Computed values

crystal & space group & theory & lowest optical phonon at the zone centre (negative if imaginary) [cm⁻¹] \\
\hline
In6AlBN8 & P-42m & MACE-MPA-0 (machine-learned potential) & 89.99 \\